SrHgO₂ (R3̄m, No. 166) | r2SCAN | shear modulus: 14 GPa | elastic modulus (E): 38 GPa
orthorhombic BaZn₂As₂ | r2SCAN | formation energy from the elements: -0.84 eV/atom